Calculated properties

r2SCAN gives Al1 Ga4 Y2 Zn3 (P4̄m2, no. 115) a DOS at the Fermi level of 0.26 per eV per atom.
r2SCAN predicts that Y2WIr3 (P63/mmc) has a DOS at the Fermi level of 0.81 per eV per atom.